Computed values

* TiN(001)–amorphous HfO2–TiN(001) junction with O added at an areal density of 5.2 nm⁻², Ti atom (bonded to 5 N at 2.00 to 2.15 Å and 1 C at 2.15 Å; bonded to the added C; in the electrode's outer plane) at C on O's site (in the electrode's outer plane) in a stack: r2SCAN ΔSCF (remark: atoms' shifts narrowly missed their lab check; one small model of the interface; the stack has a lower, rebuilt form; includes a wider rearrangement of the stack; atoms move off their sites) change in the same atom's Ti 2p binding energy on introducing the defect -0.43 eV